DFT results

Task: estimate the DFT-r2SCAN result for Ta at the Hf position neighboring Al at the Zr position (Ta(Hf)–Al(Zr)) in ZrHfO₄ in Pc (ferroelectric orthorhombic phase with alternating (001) planes of Hf and Zr, q = 0).
Answer: Bader atomic charge at a single O site (distance to defect centre: 1.3 Å) -1.23 e, Bader atomic charge at a single O site (distance to defect centre: 1.7 Å) -1.42 e, Bader atomic charge at a single O site (distance to defect centre: 2.3 Å) -1.29 e, Bader atomic charge at a single O site (distance to defect centre: 2.5 Å) -1.42 e, Bader charge on a single O atom at 2.6 Å from the defect centre, the lower of 2 distinct values there -1.42 e and q_Bader(O) for one atom 2.6 Å from the defect center (higher of 2 distinct values at this distance) -1.27 e

Task: estimate the r2SCAN on r2SCAN+rVV10 geometries result for an O atom (bonded to O, and to As of the surface) of intact adsorbed O2 on bare In0.5Ga0.5As(110) (coverage 0.69 per nm²) (remark: the alloy is an ordered stand-in; a bond of the surface opens; less sure, as electrons probably drifted into a level that the hole pulls down).
Answer: Bader charge on core-ionised O, counting the hole's positive charge -0.40 e and number of electrons gained by the adsorbate on core-hole formation from Bader analysis, which overestimates the charge transfer 0.68

Task: estimate the DFT-r2SCAN result for a Li interstitial neighboring In at the Hf position (Liᵢ–In(Hf)) in monoclinic HfO₂ in P2₁/c (charge 0, atom: O with 2 Hf at 2.04 to 2.12 Å, 1 Li at 2.09 Å and 1 In at 2.17 Å, 2.1 Å from the defect).
Answer: O Bader charge q (ground state) -1.32 e and Δq_Bader(O) relative to the pristine bulk -0.03 e

Task: estimate the r2SCAN on r2SCAN+rVV10 geometries result for an O atom (in O2; bonded to O, and to 2 Pd of the surface) of reacted O3 (split into O2 (on Pd) and O (on Pd)) on bare Pd(111) (coverage 0.95 per nm²) (remark: other products may be lower).
Answer: ground-state QTAIM charge of O -0.33 e, Bader charge on core-ionised O, counting the hole's positive charge -0.31 e and number of electrons gained by the adsorbate on core-hole formation from Bader analysis, which overestimates the charge transfer 0.93

Q: What does DFT-r2SCAN give for Ti at the Ga position neighboring In at the Ga position (Ti(Ga)–In(Ga)) in β-Ga₂O₃ (Ga site (6 × O, 1.94–2.07 Å), q = +1)?
A: The Bader atomic charge at a single O site (distance to defect centre: 3.3 Å) is -1.23 e, the average partial charge from Bader analysis of 2 oxygen atoms 3.4 Å away from the defect center is -1.30 e, the Bader atomic charge at a single O site (distance to defect centre: 3.5 Å) is -1.30 e, the Bader atomic charge at a single O site (distance to defect centre: 3.7 Å) is -1.29 e, the Bader atomic charge at a single Ga site (distance to defect centre: 4.1 Å) is 2.00 e and the Bader atomic charge at a single Ga site (distance to defect centre: 4.2 Å) is 2.00 e.

Task: estimate the r2SCAN on r2SCAN+rVV10 geometries result for a surface O atom (bonded to 3 Al, and to Ti of the adsorbate; 1.8 Å below the adsorbate-free surface's top heavy atom) beside intact adsorbed Ti(OiPr)4 on amorphous Al2O3 with 7.2 OH per nm² (coverage 0.45 per nm²) (remark: one small patch, and a learned potential made the glass; the surface is metastable, as it has a lower form; a bond of the surface opens).
Answer: ground-state QTAIM charge of O -1.62 e and Bader charge on core-ionised O, counting the hole's positive charge -0.94 e

Q: What does DFT-r2SCAN give for the Al vacancy neighboring O at the As position (V(Al)–O(As)) in AlAs (charge -2, atom: O with 3 Al at 1.91 Å, part of the defect)?
A: The O Bader charge q (ground state) is -1.72 e.

Task: estimate the DFT-r2SCAN result for Hg at the Ti position (Hg(Ti)) in antiferrodistortive TiSrO₃ (net charge -2 e).
Answer: average partial charge from Bader analysis of 6 oxygen atoms 2.2 Å away from the defect center -1.22 e, Bader atomic charge at a single Sr site (distance to defect centre: 3.3 Å) 1.62 e, average partial charge from Bader analysis of 6 strontium atoms 3.4 Å away from the defect center 1.62 e, Bader atomic charge at a single Sr site (distance to defect centre: 3.5 Å) 1.62 e, average partial charge from Bader analysis of 5 titanium atoms 3.9 Å away from the defect center 2.27 e and Bader atomic charge at a single Ti site (distance to defect centre: 4.0 Å) 2.27 e

Q: What does DFT-r2SCAN give for the Hf vacancy neighboring Ti at the Hf position (V(Hf)–Ti(Hf)) in hafnon (HfSiO₄) (charge -2, atom: O with 1 O at 1.49 Å, 1 Si at 1.71 Å and 1 Hf at 2.32 Å, 2.3 Å from the defect)?
A: The O Bader charge q (ground state) is -0.86 e and the Δq_Bader(O) relative to the pristine bulk is 0.62 e.

Q: What does r2SCAN on r2SCAN+rVV10 geometries give for an O atom (in a molecule with no bond to the surface; bonded to H and O; donating an H bond to N; one of 2 alike) of intact adsorbed H2O2 on β-Si₃N₄(0001) surface with 6.0 NH₂ and 6.0 NH groups per nm² (areal coverage of 0.67 per square nanometer) (remark: less sure, as electrons probably drifted into a level that the hole pulls down)?
A: The Bader charge on core-ionised O, counting the hole's positive charge is -0.39 e and the number of electrons gained by the adsorbate on core-hole formation from Bader analysis, which overestimates the charge transfer is 0.29.

Task: estimate the r2SCAN on r2SCAN+rVV10 geometries result for a surface O atom (bonded to 2 Ta, and to Al of the adsorbate; 1.9 Å below the adsorbate-free surface's top heavy atom) beside the adsorbed product of the step O-H* + AlCl3 → O-AlCl2* + HCl on amorphous Ta₂O₅ with a surface OH density of 4.7 nm⁻² (areal coverage of 0.79 per square nanometer) (remark: one small patch, and a learned potential made the glass; the surface is metastable, as it has a lower form; the product may have lower forms).
Answer: ground-state QTAIM charge of O -1.34 e and Bader charge on core-ionised O, counting the hole's positive charge -0.81 e

Q: What does r2SCAN on r2SCAN+rVV10 geometries give for an O atom (bonded to C, and to Ti of the surface) of intact adsorbed HCHO on clean TiN(100) surface (areal coverage of 0.86 per square nanometer)?
A: The ground-state QTAIM charge of O is -1.09 e, the Bader charge on core-ionised O, counting the hole's positive charge is -0.71 e and the number of electrons gained by the adsorbate on core-hole formation from Bader analysis, which overestimates the charge transfer is 0.62.

Task: estimate the r2SCAN on r2SCAN+rVV10 geometries result for an O atom (bonded to H and Si, and to Ir of the surface) of intact adsorbed SiMe3(OH) on adsorbate-free Ir (111) facet (areal coverage of 0.98 per square nanometer).
Answer: ground-state QTAIM charge of O -1.40 e, Bader charge on core-ionised O, counting the hole's positive charge -0.95 e and number of electrons gained by the adsorbate on core-hole formation from Bader analysis, which overestimates the charge transfer 0.39

Q: What does r2SCAN on r2SCAN+rVV10 geometries give for an O atom (in a molecule with no bond to the surface; bonded to H and C; donating an H bond to O) of intact adsorbed CF3COOH on Si(100)-2×1 surface saturated with H–Si–Si–OH dimers, all oriented the same way within a row (areal coverage of 0.85 per square nanometer) (remark: the surface is metastable, as it has a lower form; at best metastable, as a reacted form is lower)?
A: The ground-state QTAIM charge of O is -1.24 e.

Task: estimate the DFT-r2SCAN result for an O atom (bonded to 2 Hf at 1.91 to 1.99 Å with an angle of 122°; 2.2 Å from the defect's centre; 2.3 Å into the amorphous HfO2 from the electrode's outer plane) at a Ti vacancy (in the electrode's outer plane) in a stack of amorphous HfO₂ sandwiched between Ti₃AlC(001) electrodes (remark: one small model of the interface; the stack's own moments are left out).
Answer: ground-state QTAIM charge of O -1.27 e and number of electrons gained by the core-ionized atom in bands within ~1 eV of E_F 0.00

Q: What does r2SCAN on r2SCAN+rVV10 geometries give for a surface O atom (bonded to H and 2 Zn; accepting an H bond from O; 0.2 Å above the adsorbate-free surface's top heavy atom; one of 2 alike) beside reacted AlCl3 (split into AlCl2 (on O and Zn) and Cl (on Zn)) on hydroxylated wurtzite ZnO(0001), with 5.6 bridging OH per nm² (coverage 0.92 per nm²) (remark: the slab has an unscreened polarization field; other products may be lower)?
A: The ground-state QTAIM charge of O is -1.30 e, the Bader charge on core-ionised O, counting the hole's positive charge is -0.81 e and the initial-state O 1s CLS range over like atoms (max − min) is 0.06 eV.

Q: What does DFT-r2SCAN give for Sr at the Zr position neighboring Ga at the Zr position (Sr(Zr)–Ga(Zr)) in monoclinic ZrO₂ in P2₁/c (net charge -3 e)?
A: The Bader atomic charge at a single O site (distance to defect centre: 1.0 Å) is -1.31 e, the Bader atomic charge at a single O site (distance to defect centre: 2.2 Å) is -1.31 e, the Bader atomic charge at a single O site (distance to defect centre: 2.3 Å) is -1.31 e, the Bader atomic charge at a single O site (distance to defect centre: 2.6 Å) is -1.35 e, the Bader atomic charge at a single Zr site (distance to defect centre: 2.9 Å) is 2.63 e and the Bader atomic charge at a single Zr site (distance to defect centre: 3.0 Å) is 2.65 e.

Q: What does DFT-r2SCAN give for Sr at the La position neighboring N at the O position (Sr(La)–N(O)) in rhombohedral AlLaO₃ in R3̄c (net charge +2 e)?
A: The Bader atomic charge at a single O site (distance to defect centre: 2.0 Å) is -1.00 e, the Bader atomic charge at a single Al site (distance to defect centre: 2.3 Å) is 2.47 e, the Bader charge on a single O atom at 2.5 Å from the defect centre, the lower of 2 distinct values there is -1.58 e, the q_Bader(O) for one atom 2.5 Å from the defect center (higher of 2 distinct values at this distance) is -1.01 e, the Bader atomic charge at a single O site (distance to defect centre: 2.6 Å) is -1.57 e and the Bader atomic charge at a single Al site (distance to defect centre: 2.7 Å) is 2.49 e.

Q: What does DFT-r2SCAN give for Y at the Sn position neighboring Y at the Sn position (Y(Sn)–Y(Sn)) in α-SnO (charge 0, atom: O with 2 Y at 2.10 to 2.17 Å, 1 Sn at 2.31 Å and 1 O at 2.70 Å, part of the defect)?
A: The O Bader charge q (ground state) is -1.42 e and the Δq_Bader(O) relative to the pristine bulk is -0.10 e.

Task: estimate the r2SCAN on r2SCAN+rVV10 geometries result for an O atom (in C2H6GaO3; bonded to 2 O) of the adsorbed product of the step O-GaMe2* + O3 → O-GaMe(OOOMe)* (earlier: GaMe3 binds at O-H and loses Me as CH4) on silanol-terminated SiO₂ (α-cristobalite, (101) face) with 4.9 single ≡Si–OH sites per nm² (areal coverage of 0.61 per square nanometer) (remark: the product may have lower forms).
Answer: ground-state QTAIM charge of O -0.07 e

Q: What does r2SCAN on r2SCAN+rVV10 geometries give for an O atom (bonded to C; one of 2 alike) of intact adsorbed Mo(CO)6 on clean AlN(101̄0) surface (areal coverage of 1.08 per square nanometer) (remark: a bond of the surface opens)?
A: The ground-state QTAIM charge of O is -1.14 e, the Bader charge on core-ionised O, counting the hole's positive charge is -0.68 e, the number of electrons gained by the adsorbate on core-hole formation from Bader analysis, which overestimates the charge transfer is 0.27 and the initial-state O 1s CLS range over like atoms (max − min) is 0.10 eV.

Q: What does DFT-r2SCAN give for Si on Ge's site next to Si on Ge's site in alpha-quartz GeO2 in P3121 (charge 0)?
A: The Bader atomic charge at a single O site (distance to defect centre: 0.6 Å) is -1.62 e, the Bader atomic charge at a single O site (distance to defect centre: 2.1 Å) is -1.45 e, the Bader atomic charge at a single O site (distance to defect centre: 2.3 Å) is -1.45 e, the Bader atomic charge at a single O site (distance to defect centre: 2.6 Å) is -1.45 e, the Bader atomic charge at a single O site (distance to defect centre: 2.7 Å) is -1.45 e and the average partial charge from Bader analysis of 2 oxygen atoms 2.8 Å away from the defect center is -1.45 e.

Task: estimate the r2SCAN on r2SCAN+rVV10 geometries result for an O atom (bonded to H and O, and to In of the surface) of intact adsorbed H2O2 on clean InP(110) surface (areal coverage of 0.68 per square nanometer) (remark: at best metastable, as a reacted form is lower; less sure, as electrons probably drifted into a level that the hole pulls down).
Answer: Bader charge on core-ionised O, counting the hole's positive charge -0.51 e and number of electrons gained by the adsorbate on core-hole formation from Bader analysis, which overestimates the charge transfer 0.48

Q: What does r2SCAN on r2SCAN+rVV10 geometries give for a surface O atom (bonded to H and 2 Ti; level with the adsorbate-free surface's top heavy atom) beside reacted acetylacetone (enol) (split into C5H7O2 (on Ti) and H (on O)) on clean rutile TiO₂(110) (areal coverage of 0.87 per square nanometer) (remark: other products may be lower)?
A: The ground-state QTAIM charge of O is -1.25 e and the Bader charge on core-ionised O, counting the hole's positive charge is -0.83 e.